Computed values

- diamond-cubic Ge [Fd-3m]: vdW-DF-cx density of states within about 0.2 eV of the Fermi energy 0.023 states/eV per atom
- Al4As3Sb [R3m, no. 160], (0001) in-plane biaxial strain of +1%: DFT (PBE) unit-cell edge length a 4.182 Å, unit-cell parameter c 40.44 Å, theoretical density 3.695 g/cm³, average nearest-neighbour interatomic distance 2.509 Å, shortest bond length from Sb to its first coordination sphere 2.622 Å, longest Sb–X distance (X = first-shell neighbor) 2.684 Å
- W3MoGeSi7 [Cm], +3.6% biaxial strain in the (001) plane: DFT (PBEsol) average volume per atom 14 Å^3/atom
- CuSO3 [P21/m]: LDA+U (remark: doubtful) effective mass of electrons 0.82 m0
- SnGeSeTe [Pm]: HSE06@PBE calculated direct gap E_g,dir 0.965 eV
- Zn4SeSTe2 [P2/m, no. 10]: DFT (PBEsol) average volume per atom 20 Å^3/atom
- anatase HfO2 [I4_1/amd, no. 141]: DFT (PBE) calculated band-gap energy 4.4 eV; vs experiment: HfO2 (monoclinic, P21/c): band gap = 6.0 eV (approximate)
- Co2P [Fm-3m, no. 225], keeping the Rh2P lattice: DFT (PBE) average electron speed at the Fermi level 3.408 10⁵ m/s, largest single-site spin moment (m_max) 0.000 Bohr magnetons